DFT results

When the gas-phase reaction B(tBu)3 → B(tBu)2 + tBu is calculated with PBE0-D3(BJ), the B-L bond length in the reactant (L = leaving ligand, bound through C) is 1.625 Å, the total Mayer-Wiberg bond order to the leaving ligand is 0.95, the inverse compliance constant of the breaking bond is 275 N/m, the Bader fragment charge of the leaving ligand before dissociation is -0.62 e and the vertical electronic dissociation energy (unrelaxed fragments) is 422 kJ mol⁻¹.
When a single gas-phase pair of neutral B and Os atoms (state: lowest found, energy reference: free atoms) is calculated with scalar-relativistic CCSD(T) (remark: not checked against measurements; lacks spin-orbit coupling, which matters here), the interatomic potential energy U(r) at r = 1.3 Å is 3.955 eV, the interatomic potential energy U(r) at r = 1.4 Å is 0.088 eV and the interatomic potential energy U(r) at r = 1.5 Å is -2.316 eV.
When the reaction Si-N + HF → Si-F + H-N of one molecule with one Si-N bond in silicon-rich hydrogenated amorphous silicon nitride (SiN:H) with 13% H (modelled as Si52N56H16) (at one 1.78 Å bond picked for a low transition state, with the attacked Si bonded to 3 N and 1 Si, and the leaving N to 3 Si at angles of 103° and 113° to the bond) is calculated with r²SCAN+rVV10 (remark: the glass is a bond-switching model; the attacked bond doesn't fully break), the ZPE correction to the TS energy (relative to the gas-phase molecule and the empty glass) is -0.01 eV and the zero-point vibrational energy correction to the reaction energy (isolated molecule and bare glass as reactants) is 0.12 eV.
When Rhᵢ in beta-Si₃N₄ (space group No. 176) (charge -1, atom: Si with 4 N at 1.76 to 1.81 Å and 1 Rh at 2.46 Å, 2.5 Å from the defect) is calculated with DFT-r2SCAN, the ground-state Bader charge of Si is 2.95 e and the Si Bader charge variation ΔQ with respect to the perfect lattice is -0.13 e.